{"compound": "NaBi4CoO8", "space_group": "P-1", "system": "no spin", "method": "r2SCAN+U", "density [g/cm³]": 8.30}
{"compound": "silver hexafluoroarsenate(V)", "space_group": "Fm3̄m, cubic", "method": "r²SCAN", "density [g/cm³]": 3.40, "energy above competing phases [meV/atom]": 19, "cohesive energy [eV/atom]": 3.43}
{"compound": "MnSbS₂Cl", "space_group": "Pnma, orthorhombic", "method": "PBE", "density [g/cm³]": 4.05, "energy above competing phases [meV/atom]": 7, "cohesive energy [eV/atom]": 3.42}
{"compound": "Cs4K2Ni2O7", "space_group": "P-1", "method": "r2SCAN+rVV10", "density [g/cm³]": 4.52, "energy above competing phases [meV/atom]": 44, "cohesive energy [eV/atom]": 3.62}
{"compound": "V5Al3N", "space_group": "P63/mcm", "method": "r²SCAN", "density [g/cm³]": 4.98, "energy above competing phases [meV/atom]": 115, "cohesive energy [eV/atom]": 4.78}
{"compound": "Ti3Co3SiB2", "space_group": "P-62m", "method": "r²SCAN", "density [g/cm³]": 6.21, "energy above competing phases [meV/atom]": 104, "cohesive energy [eV/atom]": 5.69, "states at Fermi level [per eV per atom]": 0.52}
{"compound": "Ca₃PdBr₄", "space_group": "P3̄m1, trigonal", "method": "r2SCAN+rVV10", "density [g/cm³]": 3.76, "energy above competing phases [meV/atom]": 96, "cohesive energy [eV/atom]": 3.91}
{"compound": "YFeCo₄", "space_group": "Cmmm, orthorhombic", "method": "r²SCAN", "density [g/cm³]": 7.49, "energy above competing phases [meV/atom]": 67, "cohesive energy [eV/atom]": 4.71, "states at Fermi level [per eV per atom]": 0.83}
{"compound": "Ca₄Ru₈B₇", "space_group": "Pm, monoclinic", "method": "r²SCAN", "density [g/cm³]": 6.68, "cohesive energy [eV/atom]": 5.67, "states at Fermi level [per eV per atom]": 0.39}
{"compound": "Ca2Co2RuGe5", "space_group": "Ibam", "method": "r²SCAN", "density [g/cm³]": 6.58, "energy above competing phases [meV/atom]": 29, "cohesive energy [eV/atom]": 4.34, "states at Fermi level [per eV per atom]": 0.36}
{"compound": "Ni₃Bi₂S₂", "space_group": "C2/m, monoclinic", "expt.": "Ni3Bi2S2 (parkerite, Pmc21): density = 8.4 g/cm³", "method": "r2SCAN+rVV10", "density [g/cm³]": 8.67, "energy above competing phases [meV/atom]": -19, "cohesive energy [eV/atom]": 4.05, "states at Fermi level [per eV per atom]": 0.29}
{"compound": "Mn₃SeS₂", "space_group": "Imm2, orthorhombic", "method": "r²SCAN", "density [g/cm³]": 3.80, "energy above competing phases [meV/atom]": 5, "cohesive energy [eV/atom]": 4.08}
{"compound": "Sr₂CuMnO₃S", "space_group": "P4/nmm, tetragonal", "method": "r²SCAN", "density [g/cm³]": 5.29, "energy above competing phases [meV/atom]": 39, "cohesive energy [eV/atom]": 5.00, "states at Fermi level [per eV per atom]": 0.13}
{"compound": "yttria", "space_group": "R3̄, rhombohedral", "expt.": "Y2O3 (Ia-3): density = 5.01 g/cm³ (298 K), cohesive energy = 6.92 eV per atom", "method": "r²SCAN", "density [g/cm³]": 5.00, "energy above competing phases [meV/atom]": 29, "cohesive energy [eV/atom]": 7.19}
{"compound": "lithium thioantimonate", "space_group": "Pmn2₁, orthorhombic", "method": "PBEsol", "density [g/cm³]": 2.62}
{"compound": "V₃O₂F₄", "space_group": "P4₁2₁2, tetragonal", "method": "r2SCAN+rVV10", "density [g/cm³]": 4.31, "energy above competing phases [meV/atom]": -5, "cohesive energy [eV/atom]": 5.70}
{"compound": "Cs₄NiO₅", "space_group": "P1̄, triclinic", "method": "r2SCAN+U", "density [g/cm³]": 4.55, "energy above competing phases [meV/atom]": 42}
{"compound": "TiTaB₄", "space_group": "R3̄m, rhombohedral", "method": "r²SCAN", "density [g/cm³]": 8.26, "energy above competing phases [meV/atom]": 27, "cohesive energy [eV/atom]": 7.15, "states at Fermi level [per eV per atom]": 0.11}
{"compound": "WCrB₂", "space_group": "Amm2, orthorhombic", "method": "r²SCAN", "density [g/cm³]": 11.21, "energy above competing phases [meV/atom]": -1, "cohesive energy [eV/atom]": 6.36, "states at Fermi level [per eV per atom]": 0.52}
{"compound": "Na₃TlPb₄", "space_group": "I4₁22, tetragonal", "method": "r²SCAN", "density [g/cm³]": 8.02, "energy above competing phases [meV/atom]": 36, "cohesive energy [eV/atom]": 2.25, "states at Fermi level [per eV per atom]": 0.45}
{"compound": "Li₃La₃Tl₂In", "space_group": "P6̄, hexagonal", "method": "r²SCAN", "density [g/cm³]": 6.40, "energy above competing phases [meV/atom]": 19, "cohesive energy [eV/atom]": 2.98, "states at Fermi level [per eV per atom]": 0.96}
{"compound": "TlRe₃Te₄Cl₂", "space_group": "I4̄m2, tetragonal", "method": "r2SCAN+rVV10", "density [g/cm³]": 7.86, "cohesive energy [eV/atom]": 4.32}
{"compound": "BaBe₃O₄", "space_group": "P6̄2c, hexagonal", "method": "r²SCAN", "density [g/cm³]": 4.38, "energy above competing phases [meV/atom]": -8, "cohesive energy [eV/atom]": 6.03}
{"compound": "Ni₃InGaSe₂", "space_group": "R3̄m, rhombohedral", "method": "r²SCAN", "density [g/cm³]": 7.66, "energy above competing phases [meV/atom]": 120, "cohesive energy [eV/atom]": 3.81, "states at Fermi level [per eV per atom]": 0.44}
{"compound": "AcVO4", "space_group": "I41/a", "method": "r²SCAN", "density [g/cm³]": 6.55, "cohesive energy [eV/atom]": 6.53}
{"compound": "K₂FeAuBr₆", "space_group": "P1̄, triclinic", "method": "r2SCAN+rVV10", "density [g/cm³]": 4.66, "energy above competing phases [meV/atom]": 76, "cohesive energy [eV/atom]": 3.00}
{"compound": "Li₂MnTeO₆", "space_group": "P3̄1c, trigonal", "method": "r²SCAN", "density [g/cm³]": 4.72, "energy above competing phases [meV/atom]": -37, "cohesive energy [eV/atom]": 4.38}
{"compound": "CrVO₂", "space_group": "R3̄m, rhombohedral", "method": "r²SCAN", "density [g/cm³]": 4.89, "energy above competing phases [meV/atom]": 138, "cohesive energy [eV/atom]": 5.49, "states at Fermi level [per eV per atom]": 0.20}
{"compound": "Li₂CoS₂", "space_group": "I2₁2₁2₁, orthorhombic", "method": "r²SCAN", "density [g/cm³]": 2.68, "energy above competing phases [meV/atom]": 69, "cohesive energy [eV/atom]": 3.80}
{"compound": "V₂Co₂GaSb", "space_group": "I4̄2d, tetragonal", "method": "r2SCAN+rVV10", "density [g/cm³]": 7.73, "cohesive energy [eV/atom]": 4.50}
{"compound": "Sc₃Ru₂Si₃", "space_group": "Cmcm, orthorhombic", "method": "r²SCAN", "density [g/cm³]": 5.20, "energy above competing phases [meV/atom]": 3, "cohesive energy [eV/atom]": 5.78, "states at Fermi level [per eV per atom]": 0.36}
{"compound": "GdMn₂", "space_group": "Cmcm, orthorhombic", "method": "r²SCAN", "density [g/cm³]": 7.39, "cohesive energy [eV/atom]": 3.53, "states at Fermi level [per eV per atom]": 0.98}